DFT results

When the LaOF(100) (P4/nmm)/HfZrO4(101) (P-1) [baddeleyite (-101)] interface is calculated with r2SCAN+rVV10 with HSE06 band edges, the valence band offset ΔEv (positive if lower in the substrate) is -0.183 eV and the conduction band offset ΔEc (positive if lower in the substrate) is 0.842 eV.
We ran DFT (r2SCAN) on Ge2Si2O7 (P21) and found that its ρ is 3.10 g/cc, its E_compound − E_competing phases is 76 meV/atom and its cohesive energy Ec is 5.68 eV/atom.
When BiO2(100) (C2/c) covered by MgAl2O4(111) (Fd-3m) is calculated with r2SCAN+rVV10, the work of interfacial separation is 2.52 J m-2, the shortest interatomic distance across the interface is 1.71 angstrom and the interface dipole Δ is -1.34 eV.
We ran HSE06 with r2SCAN's spin-orbit shift on SiH/InSe bilayer and found that its calculated band gap of the bottom layer is 2.39 eV and its calculated band gap of the top layer is 2.91 eV.